{"formula": "ordered Mg0.5Zn0.5O (100)", "sg": "Pmmn", "case": "6.0-Å-thick slab", "xc": "HSE06", "calculated band gap E_g [eV]": 2.48, "experiment": "Mg0.5Zn0.5O (alloy): band gap = 4.5 eV (film)"}